an O vacancy with added 2 F near the interface of amorphous HfO2 on amorphous In3GaZn2O8, 0.5 Å into the amorphous In3GaZn2O8 from interface 2 / HISS (remark: one site in one model; not checked against measurements) / binding energy (positive if bound) relative to 2 free F atoms (charge 0 before and after): 10.55 eV
an O vacancy with added 2 F near the interface of amorphous HfO2 on amorphous InGaZn4O7, 2.7 Å into the amorphous InGaZn4O7 from interface 1 / HISS (remark: one site in one model; includes a wider rearrangement of the stack; a lower structure may be missing; not checked against measurements) / binding energy (positive if bound) relative to 2 free F atoms (Fermi level at the VBM of amorphous InGaZn4O7): 3.45 eV / binding energy (positive if bound) relative to 2 free F atoms (Fermi level at mid-gap of amorphous InGaZn4O7): 6.85 eV / binding energy (positive if bound) relative to 2 free F atoms (Fermi level at the CBM of amorphous InGaZn4O7): 10.24 eV
regular Si-Si bond with added 2 F near the interface of nitrided SiO2 on Si(001), in the silicon, 1.2 Å away from interface 1 / HISS (remark: one site in one model; not checked against measurements) / binding energy (positive if bound) relative to 2 free F atoms (charge 0 before and after): 9.47 eV / binding energy (positive if bound) relative to 2 free F atoms (Fermi level at the VBM of Si): 9.47 eV / binding energy (positive if bound) relative to 2 free F atoms (Fermi level at mid-gap of Si): 9.47 eV / binding energy (positive if bound) relative to 2 free F atoms (Fermi level at the CBM of Si): 9.47 eV
an O vacancy with added 2 F near the interface of amorphous HfO2 on amorphous InGa3Zn2O8, 1.4 Å into the amorphous InGa3Zn2O8 from interface 1 / HSE06 (remark: one site in one model; includes a wider rearrangement of the stack; a lower structure may be missing; not checked against measurements) / binding energy (positive if bound) relative to 2 free F atoms (Fermi level at the VBM of amorphous InGa3Zn2O8): 2.14 eV / binding energy (positive if bound) relative to 2 free F atoms (Fermi level at mid-gap of amorphous InGa3Zn2O8): 5.00 eV / binding energy (positive if bound) relative to 2 free F atoms (Fermi level at the CBM of amorphous InGa3Zn2O8): 7.86 eV
defect complex V_O + 2 F near the heterointerface of an amorphous Al2O3 film on amorphous InGaZnO4, 2.4 Å into the a-InGaZnO4 from interface 1 / HSE06 (remark: one site in one model; a nearby site is lower; a lower state of another sort isn't counted; a lower structure may be missing; not checked against measurements) / binding energy (positive if bound) relative to 2 free F atoms (Fermi level at the VBM of amorphous InGaZnO4): 4.63 eV / binding energy (positive if bound) relative to 2 free F atoms (Fermi level at mid-gap of amorphous InGaZnO4): 7.25 eV / binding energy (positive if bound) relative to 2 free F atoms (Fermi level at the CBM of amorphous InGaZnO4): 9.88 eV
O vacancy with added 2 F near the interface of amorphous HfO2 on monolayer WSe2, 2.0 Å into the a-HfO2 from interface 1 / HISS (remark: one site in one model; not checked against measurements) / binding energy (positive if bound) relative to 2 free F atoms (charge 0 before and after): 13.03 eV
defect complex V_O + 2 F near the heterointerface of an amorphous Al2O3 film on amorphous In3GaZn2O8, 0.4 Å into the a-In3GaZn2O8 from interface 1 / HSE06 (remark: one site in one model; not checked against measurements) / binding energy (positive if bound) relative to 2 free F atoms (charge 0 before and after): 9.75 eV